{"compound": "Sn–N bond breaking by OH⁻(aq) in the SnF3-NHSn(OH)3 cluster model of an oxidized Sn nitride surface", "system": "with 3 extra water molecules treated explicitly, 1 mol L⁻¹ etchant, via hydrolysis", "method": "ωB97M-V/SMD//B3LYP-D4", "remark": "this method missed its lab check; no saddle was found, so a constrained structure stands in for it; includes the metal's uptake of water; the metal may hold too few waters; forms with a further bridge, which can be much lower, were left out", "electronic energy of the transition state relative to the separated reactants (Sn-N breaks) [kJ/mol]": -253.9}